DFT results

At the PBEsol level, Hf substituting for Bi in a sheet of NiBi2F8 (1 in 6) (remark: not the ground state) shows an E_vac − E_VBM of 5.02 eV. At the HSE06 level, the rhombohedral Mg2HgZn2Se5 (11-20) surface (R3m, rhombohedral) (4.1 Å film) shows an E_vac − E_VBM of 6.39 eV. According to PBEsol, the tetragonal RbIn4I5 (100) surface (I4/m, tetragonal) (10.9 Å film) has an E_vac − E_VBM of 4.64 eV. According to TASK, a two-dimensional (2D) nanosheet of monoclinic ordered SnS0.5Se1.5 (Cm, monoclinic) (2 layers) (remark: doubtful) has an E_vac − E_VBM of 6.33 eV. According to HSE06, the (100) surface of InGaS2 (P21/m) (12.7 Å film) has an E_vac − E_VBM of 5.46 eV. At the r2SCAN level, the monoclinic Tl4ZrTe4 (110) surface (C2/m, monoclinic) (8.1 Å film) shows an E_vac − E_VBM of 4.72 eV. At the r2SCAN+D3(BJ)-ATM level, the rhombohedral InAl3As2Sb2 (11-20) surface (R3m, rhombohedral) (10.6 Å film) shows an E_vac − E_VBM of 5.16 eV. According to PBEsol, the (11-20) surface of Rb2LiRhH6 (P-3m1) (11.8 Å film) has an E_vac − E_VBM of 4.29 eV. According to HSE06, the monoclinic Cd4ZnSeTe4 (010) surface (Cm, monoclinic) (8.9 Å film) has an E_vac − E_VBM of 5.87 eV. At the HSE06 level, the trigonal Pd2TeSe6 (0001) surface (P-31m, trigonal) (4.8 Å film) (remark: doubtful: this k-mesh is coarse for a metal) shows an E_vac − E_VBM of 5.67 eV. According to HSE06, the (101) surface of InGaTe2 (I4/mcm) (10.4 Å film) has an E_vac − E_VBM of 4.39 eV. At the r2SCAN+D3(BJ)-ATM level, the orthorhombic Ca2ZrO4 (010) surface (Pbam, orthorhombic) (9.8 Å film) shows an E_vac − E_VBM of 5.22 eV. At the LDA level, the (100) surface of CaPdBN (P4/nmm) (9.3 Å film) shows an E_vac − E_VBM of 3.47 eV. According to HLE17, the monoclinic Rb2CaBr4 (110) surface (C2/m, monoclinic) (8.2 Å film) has an E_vac − E_VBM of 7.76 eV. At the r2SCAN level, the rhombohedral CsYbS2 (11-20) surface (R-3m, rhombohedral) (7.9 Å film) (remark: 4f levels left out) shows an E_vac − E_VBM of 4.42 eV. At the r2SCAN level, a two-dimensional (2D) nanosheet of monoclinic AgGaP2S6 (C2, monoclinic) (2 layers) shows an E_vac − E_VBM of 6.01 eV. According to HSE12, the monoclinic KCN (010) surface (Cc, monoclinic) (4.4 Å film) has an E_vac − E_VBM of 7.98 eV. At the PBEsol level, the (11-20) surface of KBS2 (R-3c) (7.8 Å film) shows an E_vac − E_VBM of 4.30 eV. At the PBEsol level, a two-dimensional (2D) nanosheet of Li2HfCl6 shows an E_vac − E_VBM of 7.95 eV. At the LDA level, the orthorhombic Sr3AsSb (100) surface (Pmmn, orthorhombic) (9.5 Å film) shows an E_vac − E_VBM of 2.68 eV. At the HISS level, a two-dimensional (2D) nanosheet of rhombohedral GeI2 (R-3m, rhombohedral) (2 layers) shows an E_vac − E_VBM of 6.51 eV. At the HSE06 level, the cubic CaTiF6 (110) surface (Fm-3m, cubic) (11.6 Å film) shows an E_vac − E_VBM of 10.33 eV. At the BEEF-vdW level, the tetragonal ordered In0.8Al0.2As (100) surface (I-4, tetragonal) (9.5 Å film) shows an E_vac − E_VBM of 4.79 eV. At the HSE06 level, a film, in (11-20) orientation, of Ga4BP4Sb (about 8 Å thick (on the ordered crystal's own axes), with As for the outermost P) shows an E_vac − E_VBM of 5.04 eV.